Computed values

With HSE, we obtain for a gallium-for-silicon substitution neighboring a vanadium-for-silicon substitution in 4H-SiC (4H polytype, charge -1, spin 1/2, on the hexagonal site of Si and the quasi-cubic site of Si, about Cs symmetry, nucleus: Si with 4 C at 1.86 to 1.89 Å, 3.1 Å from the atom with the most spin, mean of 4 alike) (remark: the isotropic part lacks core polarization) a Fermi-contact hyperfine coupling a for silicon-29 of -26.3 MHz and an anisotropic ²⁹Si hyperfine constant b (A∥ = a + 2b) of -1.56 MHz.